DFT results

- MoYBa2O6 (Immm): r2SCAN+U mass density 6.20 g/cm^3, decomposition energy (negative if stable) -29 meV per atom
- palmierite-type Nb2Ba3O8: DFT-r2SCAN mass density 5.32 g/cm^3, cohesive energy Ec 6.37 eV/atom
- NbCuS3 (C2/m): r2SCAN+rVV10 mass density 4.29 g/cm^3, decomposition energy (negative if stable) 44 meV per atom, cohesive energy Ec 4.88 eV/atom
- ZrK2As2Se6 (P-3): r2SCAN+rVV10 mass density 4.18 g/cm^3, decomposition energy (negative if stable) -9 meV per atom, cohesive energy Ec 3.70 eV/atom
- BeCd3S4 (P6_3mc): r2SCAN+rVV10 mass density 4.51 g/cm^3, decomposition energy (negative if stable) 31 meV per atom, cohesive energy Ec 3.39 eV/atom
- Ba2Na2Te3 (R-3m): DFT-PBE mass density 4.26 g/cm^3, decomposition energy (negative if stable) 4 meV per atom, cohesive energy Ec 3.32 eV/atom
- NaZnH3 (Pbcm): DFT-r2SCAN mass density 2.66 g/cm^3, decomposition energy (negative if stable) 24 meV per atom, cohesive energy Ec 2.05 eV/atom
- LaPdGe (C2/m): DFT-r2SCAN mass density 7.63 g/cm^3, decomposition energy (negative if stable) 66 meV per atom, Fermi-level density of states 0.59 per eV per atom
- CdPbTl2Se4 (I-42m): r2SCAN+rVV10 mass density 7.73 g/cm^3, decomposition energy (negative if stable) 84 meV per atom, cohesive energy Ec 2.94 eV/atom
- NaSCN (R3m): DFT-r2SCAN mass density 1.72 g/cm^3, decomposition energy (negative if stable) 113 meV per atom, cohesive energy Ec 4.50 eV/atom; vs lab value: NaSCN (rhombic, Pnma): density = 1.73 g/cm³ (293 K)
- BiSnEuNa (Amm2): DFT-r2SCAN mass density 6.45 g/cm^3, decomposition energy (negative if stable) 126 meV per atom, cohesive energy Ec 2.75 eV/atom, Fermi-level density of states 0.35 per eV per atom
- orthorhombic Cu2BaS2: DFT-PBE mass density 5.58 g/cm^3, decomposition energy (negative if stable) -5 meV per atom, cohesive energy Ec 3.97 eV/atom
- FeCuRbF7 (P4mm): DFT-r2SCAN mass density 3.83 g/cm^3, cohesive energy Ec 3.90 eV/atom
- cubic MgRbF3: DFT-r2SCAN mass density 4.14 g/cm^3, decomposition energy (negative if stable) -17 meV per atom, cohesive energy Ec 4.56 eV/atom
- ordered NiSn0.5Ge0.5 (Pmn2_1): DFT-r2SCAN mass density 8.59 g/cm^3, decomposition energy (negative if stable) 42 meV per atom, cohesive energy Ec 4.31 eV/atom, Fermi-level density of states 0.28 per eV per atom
- Mn2Rh4PtAlB2 (Pmc21): DFT-r2SCAN mass density 10.06 g/cm^3, decomposition energy (negative if stable) 32 meV per atom, cohesive energy Ec 5.64 eV/atom, Fermi-level density of states 0.18 per eV per atom
- TiUO4 (C2/c): DFT-r2SCAN mass density 8.00 g/cm^3, decomposition energy (negative if stable) 56 meV per atom, cohesive energy Ec 7.04 eV/atom
- PdTi2Li (Fm-3m): DFT-PBE mass density 5.49 g/cm^3, decomposition energy (negative if stable) 247 meV per atom, cohesive energy Ec 4.06 eV/atom, Fermi-level density of states 1.40 per eV per atom
- orthorhombic ZnCl2: r2SCAN+rVV10 mass density 3.12 g/cm^3, decomposition energy (negative if stable) -736 meV per atom, cohesive energy Ec 2.86 eV/atom; vs lab value: density = 2.98 g/cm³ (δ, calculated from lattice parameters); ZnCl2 (phase not stated): cohesive energy = 188.6 kcal/mol (298 K, atomization enthalpy)
- Rh7Ca4As6 (Im-3m): DFT-r2SCAN mass density 7.61 g/cm^3, cohesive energy Ec 4.66 eV/atom, Fermi-level density of states 0.378 per eV per atom
- Fe4Na3As4 (P4mm): DFT-r2SCAN mass density 4.44 g/cm^3, decomposition energy (negative if stable) 24 meV per atom, cohesive energy Ec 3.37 eV/atom, Fermi-level density of states 0.31 per eV per atom
- ZnBa2N2 (I4/mmm): DFT-r2SCAN mass density 5.43 g/cm^3, decomposition energy (negative if stable) -71 meV per atom, cohesive energy Ec 3.64 eV/atom
- CrSi2N4 (P6_3/mmc): DFT-r2SCAN mass density 3.92 g/cm^3, decomposition energy (negative if stable) 143 meV per atom, cohesive energy Ec 5.53 eV/atom
- MnSiF6 (P-31c): r2SCAN+U mass density 3.60 g/cm^3
- Ag2BaGeSe4 (I222): r2SCAN+rVV10 mass density 5.84 g/cm^3, decomposition energy (negative if stable) -19 meV per atom, cohesive energy Ec 3.77 eV/atom; vs lab value: density = 5.821 g/cm³ (orthorhombic, calculated from X-ray cell)
- InAgS2 (I-4m2): DFT-PBE mass density 2.77 g/cm^3, decomposition energy (negative if stable) 99 meV per atom, cohesive energy Ec 3.08 eV/atom; vs lab value: InAgS2 (chalcopyrite, I-42d): density = 5 g/cm³ (X-ray)
- MnLiF4 (P2_1/c): r2SCAN+U mass density 3.50 g/cm^3, decomposition energy (negative if stable) -17 meV per atom
- matteuccite (NaHSO4·H2O): DFT-r2SCAN mass density 2.11 g/cm^3, decomposition energy (negative if stable) 12 meV per atom, cohesive energy Ec 3.96 eV/atom; vs lab value: density = 2103 kg/m³ (287 K)
- Al9Mn8Ce2 (R-3m): DFT-r2SCAN mass density 4.96 g/cm^3, decomposition energy (negative if stable) 44 meV per atom, cohesive energy Ec 3.78 eV/atom, Fermi-level density of states 0.62 per eV per atom
- V3CuO7 (C2): DFT-PBE mass density 4.10 g/cm^3, decomposition energy (negative if stable) 50 meV per atom, cohesive energy Ec 5.84 eV/atom, Fermi-level density of states 0.42 per eV per atom
- FeNi2O6 (P-31m): r2SCAN+U mass density 4.76 g/cm^3
- NbHg3F6 (P-31m): r2SCAN+rVV10 mass density 8.20 g/cm^3, decomposition energy (negative if stable) -26 meV per atom, cohesive energy Ec 3.77 eV/atom, Fermi-level density of states 0.08 per eV per atom